Computed values

Compound, System, Theory, Remark, Result
InP, "Hf_{i} migration, q=+2", RPA+ on HSE06's orbitals, -, 3D migration barrier 1.30 eV
θ-Al2O3, "V_{O}-mediated Cl_{O} diffusion, q=+1", HSE06, At the highest saddle the closed shell isn't the lowest electronic state; this method missed its lab check, diffusion barrier along [0 1 0] 4.70 eV